Simulation summary

| formula | space group | functional | heat capacity at constant volume (50 K) [J/(mol K)] |
|---|---|---|---|
| quartz-type BPO4 | P3121 | r²SCAN | 6.0 |
| Ti2CN | P4/mmm | r²SCAN | 2.8 |